{"compound": "AgMgHBr2", "space_group": "P2/m", "method": "PBEsol", "mean Ag-site bond distance (CN = 8) [Å]": 3.184}
{"compound": "Au2AgIn3Sn6", "space_group": "Cm", "method": "PBEsol", "mean Ag-site bond distance (CN = 8) [Å]": 2.992}